Calculations on C16H16Cl2GaNO3 (P-1) with r²SCAN+rVV10 yield a nearest neighbours (H–C) of 1.08 Å, a nearest neighbours (C–O) of 1.30 Å, a nearest neighbours (N–C) of 1.31 Å, a nearest neighbours (C–C) of 1.37 Å, a nearest neighbours (C–Cl) of 1.78 Å and a nearest neighbours (Ga–O) of 1.93 Å. With r²SCAN+rVV10, we obtain for ordered RbMg0.5Cd0.5Bi (P-4m2) a nearest neighbours (Cd–Bi) of 3.02 Å, a nearest neighbours (Mg–Bi) of 3.02 Å and a nearest neighbours (Rb–Bi) of 3.71 Å.